Computed values

Q: What does PBE+SOC give for Ag2CuIn [P3m1] (at 5 GPa) (remark: doubtful)?
A: The avg. Fermi velocity v_F is 8.802 10⁵ m/s.